Calculated properties

With HSE06-D3(BJ)//r²SCAN+rVV10, we obtain for gaseous GaH2F (remark: only r2SCAN+rVV10 has a lab check's verdict) an energy change on forming the dimer from two monomers, per dimer of -1.66 eV. With rev-vdW-DF2//r²SCAN+rVV10, we obtain for gaseous InF2(NMe2) (remark: only r2SCAN+rVV10 has a lab check's verdict) an energy change on forming the dimer from two monomers, per dimer of -2.37 eV.